DFT results

With HSE06, we obtain for orthorhombic SrNi₂SiGe (Fmm2, orthorhombic) a density of states N(E) averaged over approximately EF ± 0.4 eV of 0.431 states/eV per atom and a highest Γ-point phonon frequency of the simulation cell of 340.6 1/cm.
Calculations on rhombohedral Ba₂BN₂H (R3̄m, rhombohedral) with PET-MAD-S 1.6 (machine-learned potential) yield a mean atomic volume of 21.7 A^3/atom.
Calculations on monoclinic Hf₃TaPd₂Si₄ (Cm, monoclinic) with BEEF-vdW yield a density of states N(E) averaged over approximately EF ± 0.4 eV of 0.486 states/eV per atom and an energy of mixing ΔE_mix (reference states: Hf₂PdSi₂ and Ta₂PdSi₂, both in space group Immm) of -5.474 meV atom⁻¹.
Calculations on Cr3Si-type Mo₃Sn with r2SCAN+SOC yield a mean atomic volume of 16.5 A^3/atom.